First-principles data

a-In–Ga–Zn–O with cation ratio In:Ga:Zn = 1:1:2, Ga atom (bonded to 4 O; 3.91 Å from the defect) at interstitial H (charge -1; as H on metal; nearest metals Zn at 1.7 Å, In at 1.9 Å, Ga at 2.9 Å, Zn at 3.4 Å and Zn at 3.5 Å); DFT (r2SCAN) (remark: such values missed their lab check; a learned potential made the glass; usually not the lowest form at this charge); quadrupole coupling C_Q of ⁷¹Ga: 24.9 MHz; field-gradient asymmetry η: 0.65
the gas-phase dissociative electron attachment e⁻ + WOF4(NHMe2) → WOF3(NHMe2)⁻ + F; ωB97M-V//ωB97X-D3(BJ) (remark: not checked against measurements; a ground state's spin is unsure); thermochemical threshold energy at 0 K: 4.10 eV
gaseous Hf(NMe2)3(OH), name: tris(dimethylamido)(hydroxo)hafnium; ωB97M-V without VV10//ωB97X-D3(BJ) (remark: not checked against measurements); mean static electronic polarizability: 22.6 Å³
the reaction Ru(cymene)(tmm)(g) + 14 (CH3)2NNH2(g) → Ru(s) + 14 CH3NCH2(g) + 14 HCN(g) + 24 H2(g), cymene: p-cymene, tmm: trimethylenemethane; ωB97M-V with measured sublimation enthalpies (remark: this method missed its lab check); reaction enthalpy at 298 K: 19.49 eV
adsorbed CH2C(CH2)NH2 on Al-terminated θ-CuAl2(001); r2SCAN+rVV10//rev-vdW-DF2 (remark: the same calculation in rev-vdW-DF2 missed its lab check); formation energy (against CH4(g), NH3(g) and H2(g)): 2.50 eV
single S atom adsorbed on the fcc Rh(111) surface in each periodic cell, surface area per cell: 100 Å²; PBEsol + Boltzmann transport (remark: the same calculation in r2SCAN missed its lab check); diffuseness 1 - p of electron scattering (share of drift momentum lost, 0 if specular): 0.781; added resistivity times thickness per surface of a thick film: 4.08 μΩ cm nm; diffuse-scattering cross-section per defect: 15.8 Å²; rise in resistivity times thickness over the clean surface's, scaled to one defect per nm²: 0.83 μΩ cm nm
vacuum-separated Hf0.5Zr0.5O2 (001) slab containing 12 cation planes and constructed from the non-centrosymmetric orthorhombic structure (space group Pca2_1), [001] polar axis, Hf and Zr on alternating atomic planes, adsorption of 2 H2O per face plus transfer of 1 H⁺ from the positive to the negative face in each 26 Å² cell; LDA on r2SCAN+rVV10 geometries (remark: not checked against measurements; sensitive to the arrangement of H); vacuum level at the polarization's positive face minus that at its negative face: 0.85 eV
amorphous In-Zn oxide (In:Zn = 1:1), O vacancy (charge +1; the missing O was bonded to 1 In and 2 Zn; nearest metals Zn at 1.7 Å, Zn at 1.9 Å, In at 2.1 Å, Zn at 3.4 Å and Zn at 3.5 Å); hybrid DFT (HSE06) (remark: not checked against measurements; a learned potential made the glass); energy relative to the mean of the two neighbouring charge states (positive if this form is never stable): 0.52 eV